Formula; Space group; System; Theory; Result; measured
MoSb; P63/mmc, no. 194; constrained to the CrSb lattice; PBE; calculated band gap E_g 0.00 eV; -
SnSi3; P-3m1; -; PBE; volume per atom 24.0 Å^3/atom; -
AlInS3; P63/mmc, no. 194; -; HSE03; calculated lowest direct band-gap energy E_dir 1.791 eV; -
Co; Fd-3m, no. 227; -; MEAM (force field); "shear modulus (VRH average) 88.19 GPa; E_VRH 227.7 GPa; energy relative to hcp 145.4 meV/atom; Hill-averaged Poisson ratio 0.291; longitudinal sound speed in the polycrystalline material 5.925 km s⁻¹; speed of sound (shear waves, polycrystal) 3.218 km s⁻¹"; "Co (P63/mmc): shear modulus = 75 GPa; Co (hcp, P63/mmc): Young's modulus = 200 GPa, longitudinal speed of sound = 5730 m/s (293 K), transverse speed of sound = 3037 m/s (polycrystal); Co (α (hexagonal), P63/mmc): Poisson's ratio = 0.32"
CdS4Sn3; R-3m, no. 166; -; MACE-MPA-0 (machine-learned potential); volume per atom 24.0 Å^3/atom; -
CCo3Fe3Ga2; P4mm, no. 99; under biaxial strain of +1% in the (001) plane; PBE; "mean density of states in a window of roughly ±0.2 eV centred on E_F 0.647 states/eV per atom; spin polarization near the Fermi level -52.64 %; maximum site-projected spin moment 2.479 μB"; -
Sc2AsPO8; I-4m2; +1.5% biaxial strain in the (001) plane, other dimensions held; r²SCAN; "mean distance to the closest neighbouring atom 1.716 Å; smallest first-neighbour distance of scandium 2.156 Å; longest Sc–neighbour distance in the first coordination sphere 2.331 Å"; -
Ge3Si3Sn2; Pm, no. 6; under biaxial strain of +2.4% in the (001) plane; r²SCAN; "a 7.286 Å; b 4.204 Å; c 7.088 Å; density ρ 4.392 g/cm3; mean distance to the closest neighbouring atom 2.472 Å; smallest first-neighbour distance of tin 2.575 Å"; -
WSiC2; R3m; -; PBEsol; "mean density of states in a window of roughly ±0.2 eV centred on E_F 0.403 states/eV per atom; Fermi-surface average of v_F 3.383 10⁵ m/s"; -
Pd5Ti; F-43m, no. 216; -; PET-OMat-S (machine-learned potential); ΔE_f -0.17 eV atom⁻¹; -
BVO4; I-4; +0.8% uniaxial strain along [110]; vdW-DF; volume per atom 14.3 Å^3/atom; -
Cd2Pb2S5Sn; R3m, no. 160; -; PBEsol; volume per atom 22.8 Å^3/atom; -